{"formula": "rutile F2Mg", "case": "yttrium-for-magnesium substitution", "xc": "HSE06", "distance from the Y atom to its nearest neighbour, F (charge +1) [Å]": 2.12, "displacement of the Y atom from the lattice site (charge +1) [Å]": 0.01, "distance from the Y atom to its nearest neighbour, F (charge 0) [Å]": 2.16, "displacement of the Y atom from the lattice site (charge 0) [Å]": 0.00}